{"formula": "gallium vacancy near the heterointerface of pseudomorphic Al0.25Ga0.75N grown on GaN(0001)", "case": "1.0-Å depth in GaN relative to interface 1, (0001) (Ga-polar) GaN face adjoining Al0.25Ga0.75N, bonded to 4 N atoms", "xc": "HSE06", "remark": "one site in one model; this method missed its lab check", "vertical level above valence band of GaN (charge -1 to -2) [eV]": 2.41, "relaxation energy after the vertical transition (charge -1 to -2) [eV]": 0.60, "vertical level above valence band of GaN (charge -2 to -1) [eV]": 1.28, "relaxation energy after the vertical transition (charge -2 to -1) [eV]": 0.54, "mass-weighted displacement ΔQ between the charge states (-1/-2) [amu^½ Å]": 1.8}
{"formula": "nitrogen vacancy near the Si3N4/GaN(1-100) interface", "case": "d = 1.6 Å from interface 2 into GaN, NN: 4 Ga", "xc": "HSE06", "remark": "one site in one model; one charge is only metastable; a charge may be bound only by the small cell; this method missed its lab check; includes rebonding", "vertical level above valence band of GaN (charge -3 to -2) [eV]": 3.31, "relaxation energy after the vertical transition (charge -3 to -2) [eV]": 0.83, "mass-weighted displacement ΔQ between the charge states (-2/-3) [amu^½ Å]": 9.4}
{"formula": "O interstitial near SiO2 on both polar faces of GaN", "case": "5.1 Å into the GaN from interface 2, the N face, (000-1), of GaN against SiO2, bonded to 4 Ga at charge +2, bonded to 3 Ga at charge -2", "xc": "HSE06", "remark": "one site in one model; includes a wider rearrangement of the stack; the defect moves or rebonds away from this site; this method missed its lab check", "vertical level above valence band of GaN (charge +2 to +1) [eV]": 2.42, "relaxation energy after the vertical transition (charge +2 to +1) [eV]": 0.85, "vertical level above valence band of GaN (charge +1 to +2) [eV]": 0.76, "relaxation energy after the vertical transition (charge +1 to +2) [eV]": 0.82, "mass-weighted displacement ΔQ between the charge states (+2/+1) [amu^½ Å]": 2.4}
{"formula": "a Ga vacancy near the interface of pseudomorphic Al0.5Ga0.5N on GaN(0001)", "case": "4.2 Å into the GaN from interface 2, the N face, (000-1), of GaN against Al0.5Ga0.5N, at a site bonded to 4 N", "xc": "HSE06", "remark": "one site in one model; this method missed its lab check", "vertical level above valence band of GaN (charge -1 to -2) [eV]": 2.44, "relaxation energy after the vertical transition (charge -1 to -2) [eV]": 0.61, "vertical level above valence band of GaN (charge -2 to -1) [eV]": 1.28, "relaxation energy after the vertical transition (charge -2 to -1) [eV]": 0.54, "mass-weighted displacement ΔQ between the charge states (-1/-2) [amu^½ Å]": 1.8}
{"formula": "V_Ga near the Al2SiO5/GaN(0001) interface", "case": "6.1-Å depth in GaN relative to interface 1, (0001) (Ga-polar) GaN face adjoining Al2SiO5, bonded to 4 N atoms", "xc": "HSE06", "remark": "one site in one model; a metastable level; the defect moves or rebonds away from this site; a broken-symmetry spin state; this method missed its lab check; includes rebonding", "vertical level above valence band of GaN (charge +2 to +1) [eV]": 2.88, "relaxation energy after the vertical transition (charge +2 to +1) [eV]": 1.21, "mass-weighted displacement ΔQ between the charge states (+2/+1) [amu^½ Å]": 13.5}